DFT results

* dissociation of adsorbed CH3CH2I into adsorbed CH3CHI and H on CH2CHCHCH2-precovered Ru(0001) (2.0 CH2CHCHCH2 per nm²), supercell area of 1.02 nm²: r2SCAN+rVV10//rev-vdW-DF2 (remark: the same calculation in rev-vdW-DF2 missed its lab check on clean surfaces' barriers; any barrier to entering the layer is left out; only an estimate, as no saddle converged; further bonds break past the saddle; the top lies below the separated reactants or products) energy of the transition state relative to the gas-phase reactant -0.79 eV
* dissociation of adsorbed H2O into adsorbed OH and H on N(CH3)2-precovered Mo(110) (4.5 N(CH3)2 per nm²), supercell area of 1.12 nm²: r2SCAN+rVV10//rev-vdW-DF2 (remark: the same calculation in rev-vdW-DF2 missed its lab check on clean surfaces' barriers; the layer rearranges into a higher form than its reference, and a lower one may exist; any barrier to entering the layer is left out) energy of the transition state relative to the gas-phase reactant 0.07 eV